Within r²SCAN, LaSeO3F in P21/m is found to have a conduction-band effective mass of 2.65 m0. MgTi₂O₄ in I4₁/amd was studied in r2SCAN+rVV10, where its D(E) averaged from about 0.4 eV below to about 0.4 eV above EF equals 0.579 states/eV per atom. A neutral Ca vacancy (20-fold site) in Ca3PtZn8 in R-3m (48-atom cell) was studied in HISS, where its D(E) averaged from about 0.4 eV below to about 0.4 eV above EF equals 0.348 states/eV per atom. Within HSE, TiRh₂ in Cmmm is found to have a computed VBM–CBM gap of 0.00 eV. Within MACE-MPA-0 (machine-learned potential), Ir₃Rh₅ in P4/mmm is found to have a lowest zone-center optical phonon frequency (negative if imaginary) of 69.61 1/cm. the niobium(001) surface in Cccm (21.6 Å thin film) was studied in GAM, where its D(E) averaged from about 0.2 eV below to about 0.2 eV above EF equals 1.165 states/eV per atom. Within HSE, the neutral V_Fe defect in MgFePO₅ in P1 (cell size N_atoms = 32) is found to have a computed widest band gap in the vicinity of the Fermi level of 1.930 eV, a computed energy of the lowest unoccupied state relative to the highest occupied state of 1.930 eV, a net spin magnetic moment per cell of 4 μB and a highest spin magnetic moment among all atomic sites of 3.435 μB. Within r²SCAN, a neutral Sn-on-Te antisite (site 6 of 7) in Sn4Ge4SeTe7 in P1 (32-atom cell) is found to have an average outward breathing displacement of the defect's nearest neighbours of -0.163 angstrom and a maximum host-atom displacement of 0.542 angstrom. Within r²SCAN, La₂AuGa₇ in P4̄m2 is found to have a D(E) averaged from about 0.4 eV below to about 0.4 eV above EF of 0.269 states/eV per atom. Within WC, the (100) surface of BeCN2 in I-4m2 (14.8 Å film) is found to have an ionisation energy of 6.09 eV. Within MACE-MPA-0 (machine-learned potential), La₆GeTe₅ in C2/m is found to have a lowest zone-center optical phonon frequency (negative if imaginary) of 52.76 1/cm. The In_Mn defect in a sheet of HMnCl₃ (site fraction 1/6) was studied in HSE12 (remark: not the ground state), where its computed widest band gap in the vicinity of the Fermi level equals 2.182 eV, its computed energy of the lowest unoccupied state relative to the highest occupied state equals 1.554 eV, its net spin magnetic moment per cell equals 26 μB and its highest spin magnetic moment among all atomic sites equals 4.603 μB. Within r²SCAN, the neutral V_Al defect in Ti₅AlSb₂ in C2/c (cell size N_atoms = 32) is found to have a D(E) averaged from about 0.4 eV below to about 0.4 eV above EF of 0.957 states/eV per atom. Within HSE, PtAuBi2 in R-3m is found to have a D(E) averaged from about 0.4 eV below to about 0.4 eV above EF of 0.336 states/eV per atom. Within HISS, the Sc₃AgIn₂(110) surface in P4/mmm (4.7 Å thin film) is found to have a computed VBM–CBM gap of 0.00 eV. Within HSE12, the (001) surface of Pb2CdS3 in Cmcm (11.7 Å film) (remark: doubtful: it includes the strain energy of another functional's geometry) is found to have an E_surf of 0.10 J/m². Mo₂S₂SeTe in Cm was studied in MACE-MPA-0+D3(BJ) (machine-learned potential), where its atomic volume equals 20.3 A^3/atom. Within r²SCAN, the Nb_Ag defect in hcp silver in P6₃/mmc (site fraction 1/36) is found to have an a-axis length of 2.905 angstrom, a unit-cell edge length c of 4.752 angstrom, an average distance from the dopant site to its 12 nearest neighbors of 2.899 angstrom and a relative variation of the volume per atom of 0.087 %. A neutral Y-on-Zn antisite in YSc2Zn in P4/mmm (32-atom cell) was studied in LDA, where its D(E) averaged from about 0.4 eV below to about 0.4 eV above EF equals 1.365 states/eV per atom. Within r²SCAN, the NiAs-type cobalt monoantimonide(112̄0) surface (9.6 Å thin film) is found to have a D(E) averaged from about 0.4 eV below to about 0.4 eV above EF of 1.009 states/eV per atom. Within HSE03, a two-dimensional structure of ZrBrCl in P2₁/m (2-layer slab) is found to have an ionisation energy of 4.70 eV. the Fe₇GaAl₄(101̄0) surface in P3̄m1 (3.5 Å thin film) was studied in HSE (remark: doubtful: it includes the strain energy of another functional's geometry), where its E_surf equals 1.93 J/m². The neutral Oᵢ defect in HfTi₂O₆ in Cm (36-atom supercell, referenced to the pure elements) was studied in GGA-PBEsol, where its energy of formation equals 1.40 eV. The Sc_Ge defect (7-fold site) in Pt₃Ge₂ in Cmcm (site fraction 1/12) was studied in GGA-PBEsol, where its energy of substitution equals -0.93 eV.